DFT results

ordered Ba1.5Sr0.5SnO4 (Amm2) was studied in DFT-r2SCAN, where its cell volume per atom equals 16 Å³/atom.

Within DFT-HSE06, LiCuGa2Se4 (I-42m) is found to have a cell volume per atom of 23 Å³/atom.

ordered TaPtAl0.75In0.25 (P-43m) was studied in PET-OMat-S (machine-learned potential), where its cell volume per atom equals 19 Å³/atom.

Within DFT-HSE06, SnSeO5 (C2/c) is found to have a cell volume per atom of 15 Å³/atom.

Within SevenNet-0 (machine-learned potential), Na2ZnFeF6 (Amm2) is found to have a cell volume per atom of 12 Å³/atom.

Cd4HgSeTe4 (Imm2) was studied in MS1, where its cell volume per atom equals 34 Å³/atom.

Within DFT-PBEsol, Sc2ZnN (Cmcm) is found to have a cell volume per atom of 15 Å³/atom.

Within DFT-r2SCAN, Sr3RhIn3Sn2 (P-62m) is found to have a cell volume per atom of 28 Å³/atom.

Within MEAM (force field), MnFe4Ni5 (P4/m) is found to have a cell volume per atom of 12 Å³/atom.

RbNbCl6 (R-3m) was studied in PET-OMAD-S (machine-learned potential), where its cell volume per atom equals 29 Å³/atom.

Nb8Ru3IrCo12 (R-3m) was studied in DFT-PBEsol, where its cell volume per atom equals 13 Å³/atom.

Mg2SbAsSe6 (R3) was studied in PBEsol+D3, where its cell volume per atom equals 25 Å³/atom.

Within DFT (LDA), Cs3AlGa2Bi3H3 (R3) is found to have a cell volume per atom of 28 Å³/atom.

Within EAM (force field), Cu5Al4 (I4/mmm) is found to have a cell volume per atom of 13 Å³/atom.

Fe2CoAl (F-43m) was studied in DFT-PBEsol, where its cell volume per atom equals 11 Å³/atom.

HfNb2B4 (Immm) was studied in DFT-PBEsol, where its cell volume per atom equals 11 Å³/atom.